DFT results

Crystal & Symmetry & System & expt. & Functional & Remark & Result \\
\hline
WMoSe2Te2 & P3m1 & Sc substituting for W, 1 in 4 & - & PBE+D3(BJ) & doubtful: the moment doesn't fit the electron count, so bands are partly filled on this k-mesh & net μ$_{spin}$ per cell 0.518 Bohr magnetons; max. atomic spin moment m$_s$ 0.072 Bohr magnetons \\
ZrTiSi$_2$ & Pmn2$_1$, orthorhombic & - & - & WC & - & average DOS within approximately ±0.2 eV of the Fermi level 0.300 states/eV per atom \\
AuCuO & Cmme, orthorhombic & - & - & B3LYP & - & calculated largest E$_g$ near the Fermi energy 1.705 eV; calculated E$_{gap}$ (HOMO-LUMO) 1.705 eV \\
Ge$_3$Si$_5$ & Pm, monoclinic & - & - & GFN1-xTB (tight binding) & - & G$_H$ 41.16 GPa; E$_{Hill}$ 105.2 GPa \\
rutile VO$_2$ & - & (001) surface plane, 5.6 Å thick film & VO2 (P21/c): work function = 4.81 eV & PBEsol & - & WF 4.81 eV \\
NiCuAl$_2$ & P4/mmm, tetragonal & (110) surface plane, 8.3 Å thick film & - & PET-MAD-S 1.6 (machine-learned potential) & - & surface energy σ 1.36 J m⁻² \\
TiNbSi$_2$ & Immm, orthorhombic & (100) surface plane, 5.4 Å thick film & - & PBE & - & average DOS within approximately ±0.2 eV of the Fermi level 0.894 states/eV per atom \\
HfTi3O8 & C222 & S substituting for O (site 1 of 3), 1 in 24 & - & MACE-MPA-0+D3(BJ) (machine-learned potential) & - & ΔE$_{sub}$ 4.01 eV \\
LiPt$_2$ & Fd$\bar{3}$m, cubic & Cd-for-Li substitution, 1/8 substitution & - & LDA & doubtful: it includes the strain energy of another functional's geometry & ΔE$_{sub}$ 0.38 eV \\
antifluorite Li$_2$O & - & (111) surface plane, 21.4 Å thick film & - & PBE+D3 & doubtful: it includes the strain energy of another functional's geometry & surface energy σ 1.06 J m⁻² \\
In2Ga2P3Bi & Cm & (010) surface, 10.2 Å film & - & PBEsol & - & electron affinity χ 4.07 eV \\
BeMg$_2$S$_2$Se & P3m1, trigonal & neutral Se on the S site (next to 3 Be and 1 Mg), 24-atom simulation cell, with respect to the elemental phases & - & MS2 & doubtful: it includes the strain energy of another functional's geometry & defect formation energy 0.19 eV \\
ZrSn$_3$Se$_8$ & P$\bar{3}$m1, trigonal & P-for-Se substitution (next to 3 Sn), 1/24 substitution & - & PET-OMAD-S+D3(BJ) (machine-learned potential) & - & ΔE$_{sub}$ 1.47 eV \\
WMo & Cmme & - & - & PBE & doubtful: it includes the strain energy of another functional's geometry & ΔE$_f$ 0.02 eV atom⁻¹ \\
Ag & - & film, in (0001) orientation,, approximately 12 Å thick, with Au on the outermost Ag sites & - & PBE & - & WF 4.98 eV \\
InGa$_2$Al$_3$N$_6$ & P3m1, trigonal & Cd-for-Ga substitution (site 2 of 2), 1/6 substitution & - & SevenNet-l3i5 (machine-learned potential) & - & ΔE$_{sub}$ 3.17 eV \\
Bi2Sb2Se3STe2 & Pm & - & - & PBE+D3(BJ) & - & crystal density 6.907 g/cm^3; mean NN distance 2.849 Å; cell parameter a 7.180 Å; unit cell dimension b 4.144 Å; length of lattice vector c 9.869 Å; β angle of the conventional unit cell 103.9 degrees \\
SiGe$_2$N$_4$ & P2$_1$/m, monoclinic & - & - & r2SCAN & - & cell parameter a 7.877 Å; unit cell dimension b 3.020 Å; length of lattice vector c 7.900 Å; crystal density 4.660 g/cm^3; mean NN distance 1.774 Å; β angle of the conventional unit cell 119.6 degrees \\
TaNbC & P3m1, trigonal & (11$\bar{2}$0) surface plane, 4.7 Å thick film & - & PBE & - & average DOS within approximately ±0.2 eV of the Fermi level 0.825 states/eV per atom \\
In$_2$Ga$_2$Te$_3$Se & - & 2D sheet & - & PBE & doubtful & electron affinity χ 3.68 eV \\
Hf$_3$ZrCN$_3$ & R3m, rhombohedral & neutral Zr on the Hf site (site 3 of 3), 32-atom simulation cell, with respect to the elemental phases & - & PBE & - & defect formation energy 0.10 eV \\
MnP-type PdSi & - & (010) surface plane, 3.5 Å thick film & - & PBE & doubtful: it includes the strain energy of another functional's geometry & surface energy σ 1.44 J m⁻² \\
Mo$_4$IrPt$_3$ & Pmm2, orthorhombic & Ta-for-Mo substitution (site 4 of 4), x_Ta = 12.5% & - & LDA & - & cell parameter a 2.725 Å; unit cell dimension b 4.441 Å; length of lattice vector c 9.744 Å; average nearest-neighbor distance at the 12-coordinate dopant site 2.758 Å; relative change in volume per atom 0.891 % \\
Ta$_4$MoWC$_2$N$_4$ & Cm, monoclinic & - & - & SCAN & doubtful: it includes the strain energy of another functional's geometry & ΔE$_f$ -0.89 eV atom⁻¹ \\
CuAl2-type Fe$_2$B & - & neutral Fe vacancy, 24-atom supercell & - & r2SCAN & - & mean outward relaxation of the nearest neighbours around the defect -0.028 Å; largest host-atom relaxation distance 0.117 Å \\
Si$_3$Ge$_2$Sn & P3m1, trigonal & In-for-Sn substitution, 1/4 substitution & - & PBEsol & - & ΔE$_{sub}$ 0.20 eV \\
MgGaN & P4/nmm, tetragonal & (100) surface plane, 7.9 Å thick film & - & PET-OMat-S (machine-learned potential) & - & surface energy σ 1.13 J m⁻² \\
GaP & - & (110) surface plane, 9.6 Å thick film & bulk GaP (zincblende, F-43m): band gap = 2.25 eV (indirect) & GLLB-SC & - & calculated E$_{gap}$ 1.80 eV \\
GaSb & Pa$\bar{3}$, cubic & - & GaSb (F-43m): density = 5.6137 g/cm³ (single crystal, 298 K) & PBE & - & cell parameter a 7.596 Å; crystal density 5.804 g/cm^3; mean NN distance 2.672 Å; shortest nearest-neighbor distance 2.672 Å \\
CdHgSTe & P3m1 & - & - & LAK & - & calculated E$_{gap}$ 0.00 eV \\
WP$_2$ & Cmc2$_1$, orthorhombic & neutral P vacancy (5-fold site), 36-atom supercell & - & PBE & - & largest host-atom relaxation distance 0.150 Å \\
LiCu$_2$F$_5$ & Cmcm, orthorhombic & (001) surface plane, 14.6 Å thick film & - & r2SCAN & - & total magnetic moment per atom 0.25 μB/atom \\